DFT results

compound; space group; functional; E_f [eV atom⁻¹]
CaCdZn2S4; I-42m; r²SCAN; -1.18
Ti6Ba2O13; C2/m; r2SCAN+U; -3.35